DFT results

We ran r2SCAN on SrAl (space group P6$_{3}$/mmc, #194) and found that its volume is 37.2 Å³ per atom.

We ran HSE06 on In$_{3}$Al$_{4}$P$_{4}$Bi$_{3}$ (space group R3m, #160) and found that its calculated band gap is 0.00 eV.